At the DFT (r2SCAN) level, MgBeSi2As4 (I-4) (-3% biaxial strain in the (001) plane, other dimensions held) (remark: doubtful) shows an electron effective mass of 0.35 m0.

At the DFT (PBEsol) level, Mo4Au3O12 (Im-3) (+2% biaxial strain in the (001) plane) shows an electronic DOS in a window of about ±0.4 eV centered on the Fermi energy of 0.319 states/eV per atom, an energy relative to the unstrained structure of 12.60 meV/atom and a mean biaxial stress (tension positive) of 8.682 GPa.